DFT results

- 4H-carborundum, point defect Pd(Si), polytype 4H, Si h-site, defect charge -1, spin 2S = 3: r2SCAN on-site force constant of Pd along the softest direction 13.5 eV/Å², on-site IFC of Pd (intermediate axis) 13.6 eV/Å², on-site force constant of Pd along the stiffest direction 13.6 eV/Å²